Computed values

Calculations on CH3NH* → CH3N* + H* on the Si-terminated tetragonal WSi2(112) surface with rev-vdW-DF2 (remark: the surface itself rearranges) yield a N-H distance in the transition state (breaking bond) of 1.55 Å, a magnitude of the transition state's imaginary frequency (rigid slab) of 1192 cm-1, a net Bader charge on the adsorbate in the transition state of -1.20 e and a zero-point correction to the forward barrier of -0.18 eV.
With rev-vdW-DF2, we obtain for the reaction HMe-amd* → Me-amd* + H* on Ir(111) (HMe-amd: N,N'-dimethylacetamidine, Me-amd: N,N'-dimethylacetamidinate) a N-H distance in the transition state (breaking bond) of 1.39 Å, a magnitude of the transition state's imaginary frequency (rigid slab) of 1131 cm-1, a net Bader charge on the adsorbate in the transition state of 0.03 e and a zero-point correction to the forward barrier of -0.19 eV.
Calculations on the reaction NH2* + O* → NH* + OH* on Mo(111) with rev-vdW-DF2 yield a N-H distance in the transition state (breaking bond) of 1.37 Å, a H-O distance in the transition state (forming bond) of 1.22 Å, a magnitude of the transition state's imaginary frequency (rigid slab) of 1381 cm-1, a net Bader charge on the adsorbate in the transition state of -1.60 e and a zero-point correction to the forward barrier of -0.15 eV.
With rev-vdW-DF2, we obtain for the reaction (CH3)2NNH2* → CH3N(CH3)NH* + H* on N-terminated ε-TaN(10-11) a N-H distance in the transition state (breaking bond) of 1.35 Å, a magnitude of the transition state's imaginary frequency (rigid slab) of 1113 cm-1, a net Bader charge on the adsorbate in the transition state of -0.03 e and a zero-point correction to the forward barrier of -0.17 eV.
Calculations on the reaction CNH* → CN* + H* on Ni/Si-terminated NiSi(010) (axes b < a < c) with rev-vdW-DF2 yield a N-H distance in the transition state (breaking bond) of 1.42 Å, a magnitude of the transition state's imaginary frequency (rigid slab) of 1337 cm-1, a net Bader charge on the adsorbate in the transition state of -1.56 e and a zero-point correction to the forward barrier of -0.18 eV.
With rev-vdW-DF2, we obtain for the reaction CNH2* → CNH* + H* on Rh(111) a N-H distance in the transition state (breaking bond) of 1.46 Å, a magnitude of the transition state's imaginary frequency (rigid slab) of 1298 cm-1, a net Bader charge on the adsorbate in the transition state of -0.23 e and a zero-point correction to the forward barrier of -0.20 eV.
With rev-vdW-DF2, we obtain for the reaction Mo(NH2)Cl3* → Mo(HCl)(NH)Cl2* on Mo/N-terminated β-Mo2N(001) a N-H distance in the transition state (breaking bond) of 1.90 Å, a Cl-H distance in the transition state (forming bond) of 1.34 Å, a magnitude of the transition state's imaginary frequency (rigid slab) of 129 cm-1, a net Bader charge on the adsorbate in the transition state of -0.90 e and a zero-point correction to the forward barrier of -0.19 eV.
Calculations on the reaction N2H4* → NH2NH* + H* on Hf/N-terminated HfN(100) with rev-vdW-DF2 (remark: the barrier may be too low, as DFT didn't follow the whole path) yield a N-H distance in the transition state (breaking bond) of 1.39 Å, a magnitude of the transition state's imaginary frequency (rigid slab) of 937 cm-1, a net Bader charge on the adsorbate in the transition state of -0.18 e and a zero-point correction to the forward barrier of -0.16 eV.
With rev-vdW-DF2, we obtain for the surface reaction NH3(ads) + O(ads) → NH2(ads) + OH(ads) on W(110) a N-H distance in the transition state (breaking bond) of 1.93 Å, a H-O distance in the transition state (forming bond) of 1.01 Å, a magnitude of the transition state's imaginary frequency (rigid slab) of 221 cm-1, a net Bader charge on the adsorbate in the transition state of -1.11 e and a zero-point correction to the forward barrier of -0.10 eV.
With rev-vdW-DF2, we obtain for the reaction NH3* → NH2* + H* on Ru(0001) precovered with 2.0 tmm per nm² (1.02 nm² cell, tmm: trimethylenemethane) a N-H distance in the transition state (breaking bond) of 1.41 Å, a magnitude of the transition state's imaginary frequency (rigid slab) of 1222 cm-1, a net Bader charge on the adsorbate in the transition state of -0.14 e and a zero-point correction to the forward barrier of -0.18 eV.
With rev-vdW-DF2, we obtain for the reaction HMe-amd* → Me-amd* + H* on Al-terminated RuAl(100) (HMe-amd: N,N'-dimethylacetamidine, Me-amd: N,N'-dimethylacetamidinate) a N-H distance in the transition state (breaking bond) of 1.30 Å, a magnitude of the transition state's imaginary frequency (rigid slab) of 1204 cm-1, a net Bader charge on the adsorbate in the transition state of -0.73 e and a zero-point correction to the forward barrier of -0.17 eV.
With rev-vdW-DF2, we obtain for the reaction Ti(CH3CH(CH3)O)(NH)* → Ti(CH3CH(CH3)O)N* + H* on N/Ti-terminated TiN(100) (remark: the barrier may be too low, as DFT didn't follow the whole path) a N-H distance in the transition state (breaking bond) of 1.47 Å, a magnitude of the transition state's imaginary frequency (rigid slab) of 1203 cm-1, a net Bader charge on the adsorbate in the transition state of -0.56 e and a zero-point correction to the forward barrier of -0.11 eV.
With rev-vdW-DF2, we obtain for dissociation of adsorbed CHNH into HCN* and H* on Si-terminated Mo3Si(110) a N-H distance in the transition state (breaking bond) of 1.54 Å, a magnitude of the transition state's imaginary frequency (rigid slab) of 1263 cm-1, a net Bader charge on the adsorbate in the transition state of -1.58 e and a zero-point correction to the forward barrier of -0.19 eV.
With rev-vdW-DF2, we obtain for the elementary step *CH3NH2 → *CH3NH + *H on the Si/Ti-terminated (131) facet of TiSi2 (C54 structure, a < b < c) a N-H distance in the transition state (breaking bond) of 1.52 Å, a magnitude of the transition state's imaginary frequency (rigid slab) of 1062 cm-1, a net Bader charge on the adsorbate in the transition state of -0.44 e and a zero-point correction to the forward barrier of -0.23 eV.
Calculations on the elementary step CH3N(CH)NH* + * → CH3N(CH)N* + H* on Pt(111) with rev-vdW-DF2 yield a N-H distance in the transition state (breaking bond) of 1.44 Å, a magnitude of the transition state's imaginary frequency (rigid slab) of 1078 cm-1, a net Bader charge on the adsorbate in the transition state of -0.03 e and a zero-point correction to the forward barrier of -0.23 eV.
With rev-vdW-DF2, we obtain for the surface step NH3* + F* → NH2* + HF* on the Co/Si-terminated (100) face of CoSi a N-H distance in the transition state (breaking bond) of 1.91 Å, a H-F distance in the transition state (forming bond) of 0.96 Å, a magnitude of the transition state's imaginary frequency (rigid slab) of 125 cm-1, a net Bader charge on the adsorbate in the transition state of -0.70 e and a zero-point correction to the forward barrier of -0.09 eV.
Calculations on NH2CH2CH2NH2(ads) → NH2CH2CH2NH(ads) + H(ads) on NiAl(110) with mixed Al/Ni termination with rev-vdW-DF2 yield a N-H distance in the transition state (breaking bond) of 1.61 Å, a magnitude of the transition state's imaginary frequency (rigid slab) of 483 cm-1, a net Bader charge on the adsorbate in the transition state of -0.64 e and a zero-point correction to the forward barrier of -0.23 eV.
Calculations on CHNH2(ads) → CHNH(ads) + H(ads) on CoAl(110) with mixed Al/Co termination with rev-vdW-DF2 yield a N-H distance in the transition state (breaking bond) of 1.31 Å, a magnitude of the transition state's imaginary frequency (rigid slab) of 1025 cm-1, a net Bader charge on the adsorbate in the transition state of -0.49 e and a zero-point correction to the forward barrier of -0.18 eV.
Calculations on dissociation of adsorbed CH2NH into adsorbed CH2N and an adsorbed H atom on Ni-terminated δ-Ni2Si(100) (axes b < a < c) with rev-vdW-DF2 yield a N-H distance in the transition state (breaking bond) of 1.47 Å, a magnitude of the transition state's imaginary frequency (rigid slab) of 1034 cm-1, a net Bader charge on the adsorbate in the transition state of -0.79 e and a zero-point correction to the forward barrier of -0.18 eV.